Computed values

3C polytype of SiC (F-43m) with titanium substituting for 6.25% of the silicon at a dopant density of 3.0×10²¹ cm⁻³, periodically repeated neutral dopants, lattice constants fixed at the undoped r2SCAN values, no SOC; HSE06 on r2SCAN geometries (remark: not checked against measurements); energy shift of the top of the valence band on doping, with the cores of the host atoms lined up -0.216 eV; band-unfolding weight of the VBM state 92 %; atom-projected weight of Ti at the valence band edge E$_{V}$ 4.2 %; dopant-induced CB edge shift (host-core reference) 0.005 eV; retained spectral weight at the conduction band minimum (CBM) 86 %; proportion of the CBM wavefunction residing on Ti 11 %
Si nitride Si-N scission by H$_{3}$PO$_{4}$ (Si(NH$_{2}$)$_{2}$(OH)-NHSiH$_{3}$ cluster, aqueous phase), explicit solvation by 2 further H2O, 1 mol dm⁻³ etchant, by an associative mechanism; PBE0-D3(BJ)/SMD//B3LYP-D4 (remark: this method missed its lab check); Gibbs energy change ΔG for forming the prereaction complex from the separated reactants at 25 °C -31.7 kJ/mol; G(TS1) − G(separated reactants) for Si–O bond formation with H transfer at 25 °C 1.4 kJ/mol; free energy of intermediate 1 (adduct) at 25 °C with respect to the separated reactants -66.8 kJ/mol; Gibbs free energy of TS2 (Si–O bond formation) relative to the separated reactants at 25 °C -26.2 kJ/mol; free energy of intermediate 2 (an adduct) with respect to the isolated reactants at 25 °C -42.6 kJ/mol; G(TS3, 2 H transfers) − ΣG(isolated reactants) at 25 °C -28.7 kJ/mol
hydroxylated hexagonal La2O3(0001), with 10.0 OH per nm², Si atom (in C3H9Si; bonded to 3 C, and to O of the surface) of reacted SiMe3Cl (split into C3H9Si (on O) and Cl (on La)), coverage 0.83 per nm²; PBEsol ΔSCF on r2SCAN+rVV10 geometries (remark: not checked against measurements; one of several forms of this termination; the surface is metastable, as it has a lower form; other products may be lower; a little less sure, as it converged slowly); Si 2p3/2 binding energy minus that of Si bonded to 3 C and one Cl in Si(CH3)3Cl gas -2.68 eV
hydrogen diffusion from below toward the Pt(111) surface, 2.1 H/nm², most stable site at 2.15–4.3 Å depth → most stable site at depth ≤ 2.15 Å; rev-vdW-DF2 (remark: not checked against measurements; not the effective barrier, as the route passes a lower minimum that would trap the atom); transition-state energy relative to the initial state, excluding zero-point energy 0.07 eV
4H-silicon carbide, $\mathrm{Mg_{Si}}$-$\mathrm{Ti_{Si}}$ associate, lowest-energy structure taken separately for each charge; DD-r2SCAN (remark: not checked against measurements); lowest principal elastic dipole moment at charge -1 and E$_{F}$ = E$_{v}$ (positive sign: defect expands the lattice) 13.5 eV; middle of the three eigenvalues of the elastic dipole P, charge state q = -1, Fermi level pinned at the VBM, P > 0 for expansion 21.2 eV; highest principal component of the elastic dipole tensor, P$_{max}$ (charge state -1, Fermi level at the valence band maximum, positive for expansion of the host) 22.4 eV
the reaction cyclo[C(CH2)CHCHCHCH]* → cyclo[C(CH)CHCHCHCH]* + H* on Ir(100); harmonic transition-state theory on RPBE//rev-vdW-DF2; log10 k$_{f}$(200 °C) in s⁻¹ 4.8; log10 k$_{f}$(300 °C) in s⁻¹ 6.2; log10 k$_{f}$(400 °C) in s⁻¹ 7.2; lg(k$_{rev}$/s⁻¹) at 300 °C, site-normalised, unit coverages 7.1; log₁₀ of the surface reaction probability per collision from the gas phase at 300 °C 0.0
amorphous In-Ga oxide (In:Ga = 1:5), O atom (bonded to 1 In and 2 Ga at 1.82 to 2.11 Å) (the lower in coupling of 2 such), defect-free, quenched sample 6; r2SCAN with semicore states (remark: such values missed their lab check; a learned potential made the glass); C_Q(¹⁷O) 4.65 MHz
gallium arsenide (GaAs) (F$\bar{4}$3m), Sb_As at the As core of the perfect 60° dislocation, Burgers vector 1/2⟨110⟩, line along ⟨110⟩, glide plane (111), core structure: glide set, with a 5/7 ring and a single period, one defect per 16.0 Å of line; HSE06 on r2SCAN geometries (remark: the same calculation in r2SCAN missed its lab check in Si); defect–dislocation binding energy at E$_{F}$ = E$_{V}$ + 0.17 eV, positive for attraction 0.87 eV; defect–dislocation binding energy at E$_{F}$ = E$_{V}$ + 1.08 eV, positive for attraction 0.38 eV